Computed values

We ran r²SCAN on Sc<sub>3</sub>Mg<sub>3</sub>PdAu<sub>2</sub> (P-62m, no. 189) and found that its magnitude of C<sub>Q</sub>(Mg) is 1.80 MHz, its highest zero-field quadrupole resonance frequency of the Mg nuclei is 0.538 MHz, its V<sub>zz</sub> at the Pd nucleus is 2.48 ×10²¹ V/m², its asymmetry parameter η of the Pd EFG tensor is 0.00, its magnitude of C<sub>Q</sub>(Pd) is 39.6 MHz and its highest zero-field quadrupole resonance frequency of the Pd nuclei is 11.9 MHz.
When Ca2Ir4GaP3 (P-4m2) is calculated with r²SCAN, the unscreened Drude plasma energy is 3.48 eV, the smallest principal value of unscreened ħω_p is 2.02 eV, the lowest plasmon frequency is 19.76 eV, the −Re(ε)/Im(ε) at a wavelength of 633 nm is 0.17, the solar absorptance of an opaque sample is 44 % and the visible transmittance T<sub>vis</sub> at a film thickness of 10 nm is 31 %.